DFT results

formula  symmetry  case  functional  remark  result
scandium trialuminide  Pm-3m  vacancy-mediated calcium diffusion, on Al's site, paired with a vacancy of Al  RPBE on r2SCAN geometries  not checked against measurements  binding energy of the solute–vacancy pair (positive values mean binding) 0.46 eV
amorphous phase of In-Ga-Zn-O with 1:1:4 cation stoichiometry  -  Zn atom (neighbours O at 1.95, 1.96 and 1.98 Å; nearest metal Zn at 2.72 Å; 1.78 Å from the defect) with the most spin in its sphere at an O vacancy (charge +1; the missing O was bonded to 4 Zn; nearest metals Zn at 1.8 Å, Zn at 2.1 Å, Zn at 3.1 Å, Zn at 3.2 Å and In at 3.4 Å)  LAK on r2SCAN geometries  not checked against measurements; a learned potential made the glass; it may ionize in a larger cell; the isotropic part lacks core polarization; this form is never the stable one in HSE06  Fermi contact term a_iso for ⁶⁷Zn 275 MHz; ⁶⁷Zn hyperfine principal value (smallest in magnitude) 264 MHz; principal ⁶⁷Zn hyperfine coupling constant of intermediate magnitude 268 MHz; principal value of A(⁶⁷Zn) with the largest magnitude 294 MHz